{"compound": "Pt2AuB2", "space_group": "I4/mmm", "method": "r²SCAN", "DOS at the Fermi level (SOC included) [per eV per atom]": 0.23}
{"compound": "Ta3NbC", "space_group": "C2/m", "method": "r²SCAN", "DOS at the Fermi level (SOC included) [per eV per atom]": 0.61, "cohesive energy including spin-orbit coupling [eV/atom]": 7.64}
{"compound": "Y₂Ir₂In", "space_group": "Immm", "method": "r²SCAN", "DOS at the Fermi level (SOC included) [per eV per atom]": 0.69}
{"compound": "La₃Rh₃Te₄", "space_group": "I4̄3d", "method": "r²SCAN", "DOS at the Fermi level (SOC included) [per eV per atom]": 1.33}
{"compound": "NaAc₄Co₃O₁₂", "space_group": "Im3̄", "method": "r2SCAN+U", "DOS at the Fermi level (SOC included) [per eV per atom]": 0.09}
{"compound": "Nb5Te8", "space_group": "P312", "method": "r2SCAN+rVV10", "DOS at the Fermi level (SOC included) [per eV per atom]": 0.31}
{"compound": "HfTi₂NiPd₃As₄", "space_group": "Pm", "method": "r²SCAN", "DOS at the Fermi level (SOC included) [per eV per atom]": 0.16}
{"compound": "Sc2RuIr", "space_group": "P4/mmm", "method": "r²SCAN", "DOS at the Fermi level (SOC included) [per eV per atom]": 0.45, "cohesive energy including spin-orbit coupling [eV/atom]": 6.00}
{"compound": "Y₃ThP₄", "space_group": "Cmmm", "method": "r²SCAN", "DOS at the Fermi level (SOC included) [per eV per atom]": 0.21}
{"compound": "La₂HfRh₃As₄", "space_group": "P4̄m2", "method": "r²SCAN", "DOS at the Fermi level (SOC included) [per eV per atom]": 0.28}
{"compound": "NaCu₂HgCl₆", "space_group": "C2/c", "method": "r2SCAN+U+rVV10", "DOS at the Fermi level (SOC included) [per eV per atom]": 0.23}
{"compound": "TbZnSn₂", "space_group": "P4/nmm", "method": "r²SCAN", "DOS at the Fermi level (SOC included) [per eV per atom]": 0.39}
{"compound": "SrIr₄B₄", "space_group": "P4₂/n", "method": "r²SCAN", "DOS at the Fermi level (SOC included) [per eV per atom]": 0.49}
{"compound": "SrAgAu10", "space_group": "Pmmm", "method": "r²SCAN", "DOS at the Fermi level (SOC included) [per eV per atom]": 0.26}
{"compound": "SrPt₆Au₆", "space_group": "Immm", "method": "r²SCAN", "DOS at the Fermi level (SOC included) [per eV per atom]": 0.55}
{"compound": "V₆PtIn", "space_group": "Pm3̄", "method": "r²SCAN", "DOS at the Fermi level (SOC included) [per eV per atom]": 0.97}
{"compound": "V12IrGe3", "space_group": "Pmmm", "method": "r²SCAN", "DOS at the Fermi level (SOC included) [per eV per atom]": 1.05}
{"compound": "CaLa5Te6", "space_group": "C2/m", "method": "r2SCAN+rVV10", "DOS at the Fermi level (SOC included) [per eV per atom]": 0.54}
{"compound": "HoNiSn", "space_group": "Pnma", "method": "r²SCAN", "DOS at the Fermi level (SOC included) [per eV per atom]": 0.53}
{"compound": "BiRhIrO₆", "space_group": "P4₂nm", "method": "r²SCAN", "DOS at the Fermi level (SOC included) [per eV per atom]": 0.34}
{"compound": "Mn₂Pd₂PtCu₂", "space_group": "C2/m", "method": "r²SCAN", "DOS at the Fermi level (SOC included) [per eV per atom]": 0.45}
{"compound": "V2IrPd3", "space_group": "Pmm2", "method": "r²SCAN", "DOS at the Fermi level (SOC included) [per eV per atom]": 0.77}
{"compound": "La₆Os₂PtBr₃", "space_group": "C2/m", "method": "r2SCAN+rVV10", "DOS at the Fermi level (SOC included) [per eV per atom]": 0.39}
{"compound": "CrRhIr", "space_group": "I4mm", "method": "r²SCAN", "DOS at the Fermi level (SOC included) [per eV per atom]": 0.86, "cohesive energy including spin-orbit coupling [eV/atom]": 5.20}
{"compound": "Sc₃BiPO", "space_group": "P2₁/m", "method": "r²SCAN", "DOS at the Fermi level (SOC included) [per eV per atom]": 0.46}
{"compound": "Mg₂Pd₃Pt₃", "space_group": "Pmmm", "method": "r²SCAN", "DOS at the Fermi level (SOC included) [per eV per atom]": 1.00}
{"compound": "RuPt₄", "space_group": "I4/m", "method": "r²SCAN", "DOS at the Fermi level (SOC included) [per eV per atom]": 1.21, "cohesive energy including spin-orbit coupling [eV/atom]": 5.33}
{"compound": "Rh6Zn5Sb", "space_group": "Immm", "method": "r²SCAN", "DOS at the Fermi level (SOC included) [per eV per atom]": 0.30}
{"compound": "Pt₈Cu₂Sb", "space_group": "C2/m", "method": "r²SCAN", "DOS at the Fermi level (SOC included) [per eV per atom]": 0.78}
{"compound": "Ce₂Ni₃PtSi₄", "space_group": "P4̄m2", "method": "r²SCAN", "DOS at the Fermi level (SOC included) [per eV per atom]": 0.58}
{"compound": "Sr₂MgPd₄Sb₃", "space_group": "P4̄m2", "method": "r²SCAN", "DOS at the Fermi level (SOC included) [per eV per atom]": 0.42}
{"compound": "Sr₂Zn₃In₄Sn", "space_group": "P4̄m2", "method": "r²SCAN", "DOS at the Fermi level (SOC included) [per eV per atom]": 0.25}